compound, space group, case, functional, remark, result
MgIr2In, Fm-3m, -, HISS, -, density of states N(E) averaged over approximately EF ± 0.2 eV 0.206 states/eV per atom; ⟨vF⟩ 12.33 10⁵ m/s
Cs₂PSe₅, P-1, -, HSE, -, calculated widest band gap in the vicinity of the Fermi level 2.432 eV; calculated HOMO-LUMO gap 2.432 eV
SrInSn₄ intermetallic, Immm, -, GGA-PBEsol, -, density of states N(E) averaged over approximately EF ± 0.4 eV 0.445 states/eV per atom
ZrCuGa intermetallic, F-43m, "V_Zr⁰, periodic cell with 48 atoms", HSE, -, density of states N(E) averaged over approximately EF ± 0.4 eV 0.368 states/eV per atom
Ti₃InN (titanium indium nitride), Pm-3m, "Rh_Ti, 1 of 24 replaced", optB88-vdW, doubtful, total magnetic moment per cell 0.067 μB; max. atomic spin moment ms 0.013 μB
ScCu₅Ga₇ intermetallic, C2, "V_Ga⁰ (next to 6 Cu, 7 Ga and 1 Sc), 26-atom supercell, elemental reference states", HSE, doubtful: it includes the strain energy of another functional's geometry, E_f 1.3 eV
Sc₃C (scandium carbide), Immm, -, HSE, -, V/N 20 Å3/atom
CoPd₃Ni₄ intermetallic, C2/m, "Zn_Co, 1 of 4 replaced", HSE, "doubtful: the cells may be in different spin or electronic states, so their differences needn't come from the stated change", density of states N(E) averaged over approximately EF ± 0.4 eV 0.294 states/eV per atom; spin polarization near the Fermi level -25.91 %; total magnetic moment per cell 23.85 μB
Ba₃Cu₂Fe₂O₅Se₂, Fmmm, "Zn_Cu, 1 of 4 replaced", r2SCAN+rVV10, not the ground state, density of states N(E) averaged over approximately EF ± 0.4 eV 0.178 states/eV per atom; spin polarization near the Fermi level -75.36 %; total magnetic moment per cell 18.83 μB; max. atomic spin moment ms 3.775 μB
Sr₂SnSb₂ (strontium tin antimonide), P4/mbm, "(100)-oriented surface, 12.3 Å thick film", LDA, doubtful: it includes the strain energy of another functional's geometry, γ_surf 0.5 J/m²
Y₅SiSe₅, C2/m, -, LDA, -, density of states N(E) averaged over approximately EF ± 0.4 eV 0.213 states/eV per atom
θ-TaN, -, "H_N, 1 of 18 replaced", r²SCAN, -, unit-cell edge length a 2.939 Å; cell parameter along the c axis 2.884 Å; ⟨d⟩ from the doped site to its 6 NNs 2.238 Å; relative variation of the volume per atom 0.179 %
Co₈Fe₄SiGe₃, Pm-3m, -, r²SCAN, -, density of states N(E) averaged over approximately EF ± 0.4 eV 0.334 states/eV per atom; max. atomic spin moment ms 3.202 μB; enthalpy of mixing ΔH_mix from the Pm-3m end members Co₂FeSi and Co₂FeGe 7.888 meV atom⁻¹
Mn2Fe2Co, R-3m, "(0001) surface, 9.9 Å film", GGA-PBEsol, -, WF 5.3 eV
(110) AgP₃O₈ surface, C2/m, 8.2 Å thick film, HSE, -, ionisation energy 7.6 eV
Y₂IrNi intermetallic, Amm2, "(010)-oriented surface, 7.7 Å thick film", HSE, -, WF 3.2 eV
YMoN3, C2/c, "V substituting for Mo, 1 in 8", DSH, -, calculated HOMO-LUMO gap 1.700 eV; total magnetic moment per cell 1 μB; max. atomic spin moment ms 0.603 μB
TiNiSi-type LaPdSn, -, -, optB88-vdW, -, density of states N(E) averaged over approximately EF ± 0.4 eV 0.731 states/eV per atom
VO (vanadium oxide), P4/nmm, "(001)-oriented surface, 8.9 Å thick film", PBEsol+U, -, density of states N(E) averaged over approximately EF ± 0.2 eV 0.284 states/eV per atom; spin polarization near the Fermi level -69.41 %; max. atomic spin moment ms 2.088 μB
Cd₃SSeTe, Imm2, -, r²SCAN, -, ΔEf -0.7 eV per atom
Cu₂Ag₄ZnO₈ (copper silver zinc oxide), I4/mmm, -, GGA-PBEsol, -, V/N 14 Å3/atom
Ca3Mg3In2Ga, P-62m, "(10-10) surface, 20.6 Å film", HSE, doubtful, density of states N(E) averaged over approximately EF ± 0.2 eV 0.458 states/eV per atom
ScPd₂In₂ intermetallic, P-3m1, "(0001)-oriented surface, 16.4 Å thick film", MS-PBEl, -, calculated Eg 0.0 eV
Y4Ir2Pd, R-3m, "(10-11) surface, 8.2 Å film", GGA-PBEsol, -, density of states N(E) averaged over approximately EF ± 0.2 eV 0.807 states/eV per atom